1. monolayer HfSSe stacked on monolayer PtSSe: HSE06 with r2SCAN's spin-orbit shift computed band gap E<sub>g</sub> of PtSSe 2.11 eV, computed band gap E<sub>g</sub> of HfSSe 1.41 eV
2. R-3m CdCl2(0001) on Fm-3m CeO2(111): r2SCAN+rVV10 work of separation (WoS) 0.380 J m⁻², shortest interatomic distance across the interface 3.27 angstrom, interfacial dipole energy -0.458 eV
3. fcc Au (100) deposited on cubic GeTe (100): r2SCAN+rVV10 with HSE06 band edges (remark: this method failed a lab check: a barrier's change between two metals on one substrate) φ<sub>Bn</sub> 0.382 eV, φ<sub>Bp</sub> -0.100 eV
4. SiC (110) (F-43m) with an orthorhombic Na<sub>2</sub>PtO<sub>2</sub> (001) overlayer: r2SCAN+rVV10 with HSE06 band edges VBO (Na<sub>2</sub>PtO<sub>2</sub> − SiC) -1.96 eV, CBO (Na<sub>2</sub>PtO<sub>2</sub> − SiC) -0.999 eV